First-principles data

Pb3 Pt1 Se2 Te2 in Pm by r2SCAN -> mean distance from the Pt site to its 6 nearest neighbours 2.862 Å
PtGe3SeSTe2 in Pm by PBE -> mean distance from the Pt site to its 6 nearest neighbours 2.728 Å
Pt1 Te4 W1 in Cm by rev-vdW-DF2 -> mean distance from the Pt site to its 6 nearest neighbours 2.726 Å
Ge3 Ni4 Pt1 in Pm by LDA -> mean distance from the Pt site to its 6 nearest neighbours 2.592 Å
Pt2 S2 Se1 Te1 in Pm by PBE+D3(BJ) -> mean distance from the Pt site to its 6 nearest neighbours 2.541 Å